[PBEsol+DMFT] FeNi₉Sn₂ (space group Immm, No. 71): largest screened d-shell local moment in the paramagnetic phase = 2.478 μB, max. d-shell μ_inst = 2.716 μB